Within HSE06, a Si atom (bonded to 3 Si at 2.35 to 2.42 Å; 0.0 Å from the defect's centre; 0.6 Å into the Si from the Si/SiO2 interface at the channel's upper face) at a Si dangling bond (backed by three Si) (charge 0; spin moment 1 μB; 0.6 Å into the Si from the Si/SiO2 interface at the channel's upper face) in a stack of ZrO2/SiO2 on Si(001) (remark: one small model of the interface) is found to have an IAO atomic charge of silicon in the electronic ground state of -0.04 e.

IrCl(CO) adsorbed on Si-terminated IrSi(011) (axes b < a < c) precovered with 2.5 Cl per nm² (1.57 nm² cell) was studied in optB88-vdW//rev-vdW-DF2 (remark: the same calculation in rev-vdW-DF2 missed its lab check on clean surfaces; an adsorbed state may be short-lived), where its formation energy (reference states: Ir(s), CH4(g), H2O(g), HCl(g), H2(g)) equals 0.29 eV and its ΔE_ads relative to the clean surface (positive = weaker adsorption) equals 0.01 eV.

a missing O atom near the interface of SiO2 with 4H-SiC(1-100) (4.4 Å into the amorphous SiO2 from interface 1, at a site bonded to 2 Si) was studied in HISS (remark: one site in one model; the same calculation in HSE06 missed its lab check), where its effective correlation energy U_eff at charge state +1 equals -1.12 eV.

an orthorhombic (Pca2_1) Hf0.5Zr0.5O2(001) ferroelectric capacitor with W(110) electrodes at zero bias (8 cation planes thick, ordered alloy, bcc W strained to fit the film, single domain, polarization counted from cubic fluorite, with Ge in place of all the outermost cations at its top interface) was studied in PBEsol on r2SCAN+rVV10 geometries (remark: not checked against measurements; an interface reacted), where its difference in electron barrier height averaged over both contacts (upward minus downward polarisation) equals -0.86 eV and its energy asymmetry between the polar states, E(Pup) − E(P_down) equals -0.09 J/m^2.

a shorted capacitor of wurtzite Al0.67Sc0.33N (0001) between Pt(111) electrodes (8 cation planes thick, ordered alloy with zigzag chains of the rarer cation, fcc Pt strained to fit the film, abrupt single-domain model, polarized from bottom to top, with one added N atom in the layer of cation plane 3 from the bottom, one per 55 Å², neutral cell, planes counted from the interface that the polarization points away from) was studied in r2SCAN+rVV10 (remark: not checked against measurements), where its Bader charge averaged over the cations in cation plane 7 equals 2.23 e and its Bader charge averaged over the cations in cation plane 8 equals 2.19 e.

Within rev-vdW-DF2, the band of the N-C stretch of CH3 bonded to N (mixed with the N-C stretch of CH2 bonded to C and N; C-C stretch of CH3 bonded to C; one mode per cell) at the reacting site after the step N-Hf(NH2)(NEtMe)2* + NH3 → N-Hf(NH2)2(NEtMe)* + HNEtMe (earlier: Hf(NEtMe)4 binds at N-H and loses NEtMe as HNEtMe, then NH3 replaces the grafted group's NEtMe with NH2, releasing HNEtMe) on β-Si3N4(0001) with NH2 and NH coverages of 6.0 and 6.0 nm⁻² (1.5 nm² cell) (remark: not checked against measurements; the product may have lower forms) is found to have an integrated IR absorption intensity per cell, polarised along the surface normal of 2.2 km/mol.

An In atom (bonded to 5 O at 2.08 to 2.21 Å) in indium gallium oxide (amorphous, 1 In per 2 Ga) (defect-free, quenched sample 8) was studied in HSE06 on r2SCAN geometries (remark: such values missed their lab check, which had only other elements; a learned potential made the glass), where its indium-115 quadrupolar coupling C_Q equals 183 MHz.

An In atom (bonded to 6 O; 3.76 Å from the defect) at an O vacancy (charge 0; the missing O was bonded to 1 Ga and 3 Zn; nearest metals Zn at 1.2 Å, Ga at 1.9 Å, Zn at 2.3 Å, Zn at 2.6 Å and Zn at 3.6 Å) in amorphous phase of In-Ga-Zn-O with 2:1:2 cation stoichiometry was studied in r2SCAN (remark: not checked against measurements; a learned potential made the glass; with the core hole its sign may differ), where its initial-state chemical shift of the In 1s binding energy from its mean in the defect-free film equals -0.36 eV and its change in the atom's initial-state In 1s binding energy on introducing the defect equals 0.02 eV.